First-principles data

According to ωB97M-V/SMD//B3LYP-D4, Ge–H bond scission by OH⁻(aq) in the SiGe model cluster GeH(SiH3)(OH)–H (3 further explicit waters, etchant at 1 mol/L, associative path) (remark: this method missed its lab check; the change with temperature is unreliable; rough, as its top isn't a saddle; ωB97M-V's barriers for Ge and SiGe are far above those from measured etch rates) has a per-bond log10 TST rate (rate in s⁻¹) for 1 M etchant at T = 80 °C of -2.8.

According to ωB97M-V/C-PCM//B3LYP-D4, the aqueous reaction of H3PO4 with Si(NH2)3–NH2 (a molecular model of silicon nitride) to cleave the Si–N linkage (1 further explicit water, etchant at 1 mol/L, associative path) (remark: this method missed its lab check; the change with temperature is unreliable; ωB97M-V's Si-N barriers are far below those from measured etch rates) has a per-bond log10 TST rate (rate in s⁻¹) for 1 M etchant at T = 80 °C of 9.1 and a per-bond log10 TST rate (rate in s⁻¹) for 1 M etchant at T = 160 °C of 8.0.

According to PBE0-D3(BJ)/SMD//B3LYP-D4, the aqueous cleavage of the Si-C bond of Si(OH)F2-CH2SiH3 (a cluster model of SiC or SiCO) by F⁻ with NH4⁺ (3 further explicit waters, etchant at 1 mol/L, its parts already together, associative path) (remark: this method missed its lab check; the change with temperature is unreliable; B3LYP-D4 and ωB97M-V disagree, so the saddle may be misplaced) has a decadic logarithm of the Eyring–Polanyi rate per bond in s⁻¹ at 80 °C with the pre-formed etchant complex at 1 mol dm⁻³ of -9.1.

At the PBE0-D3(BJ)/SMD//B3LYP-D4 level, aqueous Si–H oxidation of Si(OH)3-H with H2SO5 as the oxidant (3 further explicit waters, etchant at 1 mol/L, its parts already together, multistep oxidation) (remark: this method missed its lab check; the change with temperature is unreliable) shows a decadic logarithm of the Eyring–Polanyi rate per bond in s⁻¹ at 80 °C with the pre-formed etchant complex at 1 mol dm⁻³ of -0.1 and a decadic logarithm of the Eyring–Polanyi rate per bond in s⁻¹ at 130 °C with the pre-formed etchant complex at 1 mol dm⁻³ of 0.4.